According to DFT-r2SCAN, B2 TiOs (Pm-3m) (fixed TiMo cell) has a density of states within about 0.2 eV of the Fermi level of 0.181 states/eV per atom, a Drude plasma energy (mean over directions) of 3.619 eV and a resistivity times mean free path, ρλ (mean over directions) of 26.91 10⁻¹⁶ Ω m².
At the DFT-PBEsol level, Au2Bi (Fd-3m) shows a density of states within about 0.4 eV of the Fermi level of 0.247 states/eV per atom and a highest zone-centre vibration of the computed cell of 188.8 cm⁻¹.
According to DFT-PBEsol, TaRhRu2 (P4/mmm) has a phonon-limited resistivity at 300 K of 10.9 μΩ cm.
According to HSE06@PBE, CdZnS2 (R3m) has a computed smallest direct gap of 2.381 eV.